Calculated properties

HSE06 ΔSCF on r2SCAN+rVV10 geometries run on clean silicon (111) surface with its 2×2 adatom–rest-atom reconstruction, surface Si atom (bonded to 4 Si, and to O of the adsorbate; 0.2 Å above the adsorbate-free surface's top heavy atom) beside intact adsorbed acetylacetone (enol), coverage 0.65 × 10¹⁴ cm⁻² (remark: the real surface's full reconstruction is left out; at best metastable, as a reacted form is lower) finished: Si 2p3/2 binding energy (referenced to the vacuum level of the adsorbate-free surface, calibrated to one measured line) = 105.11 eV, Si 2p3/2 core-level shift with respect to the substrate line = 1.01 eV
r2SCAN ΔSCF on r2SCAN+rVV10 geometries run on bare Pnma-NiSi(010) (shortest cell edge along b), surface Si atom (bonded to 4 Ni and Si, and to Si of the adsorbate; 0.1 Å above the adsorbate-free surface's top heavy atom; one of 2 alike) beside intact adsorbed SiCl2, coverage 0.89 × 10¹⁴ cm⁻² (remark: its lab check passed, but had no case like this; the thin slab distorts; the surface is metastable, as it has a lower form; at best metastable, as a reacted form is lower) finished: binding energy of the Si 2p3/2 photoemission line (zero at the Fermi level, calibrated using one measured line) = 99.04 eV, Si 2p3/2 core-level shift with respect to the substrate line = -0.52 eV, initial-state contribution to the Si 2p3/2 core-level shift relative to the substrate peak = -0.46 eV, Si 2p3/2 XPS shift due to final-state effects, measured from the substrate's own peak = -0.06 eV
r2SCAN ΔSCF on r2SCAN+rVV10 geometries run on bare β-Si3N4(0001), surface Si atom (bonded to 3 N, and to Cl of the adsorbate; 0.3 Å below the adsorbate-free surface's top heavy atom; Si-N 1.70 to 1.76 Å, Si-adsorbate Cl 2.08 Å; one of 2 alike) beside intact adsorbed Si2Cl6, coverage 0.67 per nm² (remark: its lab check passed, but had no case like this; the surface is metastable, as it has a lower form; partly dissociated, with a bond stretched by over 18%; at best metastable, as a reacted form is lower) finished: Si 2p3/2 binding energy (referenced to the vacuum level of the adsorbate-free surface, calibrated to one measured line) = 107.85 eV, Si 2p3/2 core-level shift with respect to the substrate line = 1.04 eV, initial-state contribution to the Si 2p3/2 core-level shift relative to the substrate peak = 1.10 eV, Si 2p3/2 XPS shift due to final-state effects, measured from the substrate's own peak = -0.06 eV
PBEsol ΔSCF on r2SCAN+rVV10 geometries run on pristine Si0.5Ge0.5(100) with buckled dimers in a p(2×2) arrangement, surface Si atom (bonded to 3 Ge, and to Cl of the adsorbate; 0.5 Å below the adsorbate-free surface's top heavy atom) beside reacted SiCl4 (split into Cl3Si (on Ge) and Cl (on Si)), coverage 0.82 × 10¹⁴ cm⁻² (remark: its lab check passed, but had no case like this; one random arrangement of the alloy; other products may be lower) finished: Si 2p3/2 binding energy (referenced to the vacuum level of the adsorbate-free surface, calibrated to one measured line) = 105.05 eV, Si 2p3/2 core-level shift with respect to the substrate line = 0.76 eV
r2SCAN ΔSCF on r2SCAN+rVV10 geometries run on α-cristobalite SiO2(101) surface with 4.9 single silanol groups per nm², Si atom (in a molecule with no bond to the surface; bonded to 3 O and C) of intact adsorbed SiMe(OMe)3, coverage 0.61 × 10¹⁴ cm⁻² (remark: its lab check passed, but had no case like this) finished: Si 2p3/2 binding energy (referenced to the vacuum level of the adsorbate-free surface, calibrated to one measured line) = 108.25 eV, Si 2p3/2 core-level shift with respect to the substrate line = -0.39 eV, initial-state contribution to the Si 2p3/2 core-level shift relative to the substrate peak = -0.36 eV, Si 2p3/2 XPS shift due to final-state effects, measured from the substrate's own peak = -0.03 eV
r2SCAN ΔSCF on r2SCAN+rVV10 geometries run on bare 4H-SiC(11-20), surface Si atom (bonded to 3 C, and to Cl of the adsorbate; 0.1 Å below the adsorbate-free surface's top heavy atom; Si-C 1.78 to 1.89 Å, Si-adsorbate Cl 2.26 Å) beside intact adsorbed HfCl4, coverage 0.93 × 10¹⁴ cm⁻² (remark: its lab check passed, but had no case like this) finished: Si 2p3/2 binding energy (referenced to the vacuum level of the adsorbate-free surface, calibrated to one measured line) = 105.89 eV, Si 2p3/2 core-level shift with respect to the substrate line = 0.35 eV, initial-state contribution to the Si 2p3/2 core-level shift relative to the substrate peak = 0.24 eV, Si 2p3/2 XPS shift due to final-state effects, measured from the substrate's own peak = 0.11 eV
r2SCAN ΔSCF on r2SCAN+rVV10 geometries run on clean CoSi2(111) surface with Si–Co–Si trilayer termination, surface Si atom (bonded to 4 Co and Si, and to Ti of the adsorbate; 1.5 Å below the adsorbate-free surface's top heavy atom) beside reacted TiBr4 (split into Br3Ti (on Co and Si) and Br (on Co and Si)), coverage 0.91 × 10¹⁴ cm⁻² (remark: its lab check passed, but had no case like this; other products may be lower) finished: binding energy of the Si 2p3/2 photoemission line (zero at the Fermi level, calibrated using one measured line) = 99.53 eV, Si 2p3/2 core-level shift with respect to the substrate line = 0.14 eV, initial-state contribution to the Si 2p3/2 core-level shift relative to the substrate peak = 0.15 eV, Si 2p3/2 XPS shift due to final-state effects, measured from the substrate's own peak = -0.01 eV
r2SCAN ΔSCF on r2SCAN+rVV10 geometries run on bare monoclinic-phase HfO2 (-111) substrate, Si atom (bonded to 4 F, and to O of the surface) of intact adsorbed SiF4, coverage 0.76 × 10¹⁴ cm⁻² (remark: its lab check passed, but had no case like this; at best metastable, as a reacted form is lower) finished: Si 2p3/2 binding energy (referenced to the vacuum level of the adsorbate-free surface, calibrated to one measured line) = 108.93 eV
PBEsol ΔSCF on r2SCAN+rVV10 geometries run on pristine β-Ga2O3(010), Si atom (in SiH2; bonded to 2 H, and to 2 O of the surface) of reacted SiH2I2 (split into SiH2 (on O) and 2 × I (on Ga)), coverage 0.73 × 10¹⁴ cm⁻² (remark: its lab check passed, but had no case like this; the surface is metastable, as it has a lower form; other products may be lower) finished: Si 2p3/2 binding energy (referenced to the vacuum level of the adsorbate-free surface, calibrated to one measured line) = 107.80 eV
RPBE ΔSCF on r2SCAN+rVV10 geometries run on Ir(111)-(2×2) with 0.25 ML of O in fcc sites, Si atom (in C4H11NSi; bonded to H and N, and to O and Ir of the surface) of reacted SiH3(NEt2) (split into C4H11NSi (on Ir and O), OH (with O from the slab, with no bond to the surface) and H (on Ir)), coverage 0.98 × 10¹⁴ cm⁻² (remark: its lab check passed, but had no case like this; other products may be lower) finished: binding energy of the Si 2p3/2 photoemission line (zero at the Fermi level, calibrated using one measured line) = 100.20 eV
HSE06 ΔSCF on r2SCAN+rVV10 geometries run on hydroxylated hexagonal La2O3(0001), with 10.0 OH per nm², Si atom (in H2ISi; bonded to 2 H and I, and to O of the surface) of reacted SiH2I2 (split into H2ISi (on O) and I (on La)), coverage 0.83 per nm² (remark: its lab check passed, but had no case like this; one of several forms of this termination; the surface is metastable, as it has a lower form; other products may be lower; a little less sure, as it converged slowly) finished: Si 2p3/2 binding energy (referenced to the vacuum level of the adsorbate-free surface, calibrated to one measured line) = 105.04 eV
r2SCAN ΔSCF on r2SCAN+rVV10 geometries run on amorphous InGaZnO4 with a surface OH density of 6.9 nm⁻², Si atom (in a molecule with no bond to the surface; bonded to 3 H and N) of intact adsorbed SiH3(NiPr2), coverage 0.86 × 10¹⁴ cm⁻² (remark: its lab check passed, but had no case like this; one small patch, and a learned potential made the glass; the surface is metastable, as it has a lower form) finished: Si 2p3/2 binding energy (referenced to the vacuum level of the adsorbate-free surface, calibrated to one measured line) = 105.71 eV
PBEsol ΔSCF on r2SCAN+rVV10 geometries run on clean (001) face of TiSi2 in the C54 structure, surface Si atom (bonded to 2 Si and 4 Ti, and to Si of the adsorbate; 0.1 Å below the adsorbate-free surface's top heavy atom; one of 2 alike) beside reacted SiBr4 (split into Br2Si (on Si and Ti) and 2 × Br (on Ti)), coverage 0.64 × 10¹⁴ cm⁻² (remark: its lab check passed, but had no case like this; the thin slab distorts; the surface is metastable, as it has a lower form; other products may be lower) finished: binding energy of the Si 2p3/2 photoemission line (zero at the Fermi level, calibrated using one measured line) = 99.27 eV, Si 2p3/2 core-level shift with respect to the substrate line = 0.12 eV
HSE06 ΔSCF on r2SCAN+rVV10 geometries run on AlN(0001), with three F for every four top Al atoms, Si atom (bonded to 3 C and Cl) of intact adsorbed SiMe3Cl, coverage 1.00 per nm² (remark: its lab check passed, but had no case like this; the slab has an unscreened polarization field; the slab's own field lowers the top's lines by roughly 0.55 eV against the substrate's; at best metastable, as a reacted form is lower; a bond of the surface opens) finished: Si 2p3/2 binding energy (referenced to the vacuum level of the adsorbate-free surface, calibrated to one measured line) = 108.08 eV
r2SCAN ΔSCF on r2SCAN+rVV10 geometries run on pristine titanium (0001) substrate, Si atom (in SiH3; bonded to 3 H, and to 3 Ti of the surface) of the adsorbed product of the step SiH4 → SiH3* + H*, coverage 0.84 × 10¹⁴ cm⁻² (remark: its lab check passed, but had no case like this; the product may have lower forms) finished: binding energy of the Si 2p3/2 photoemission line (zero at the Fermi level, calibrated using one measured line) = 99.37 eV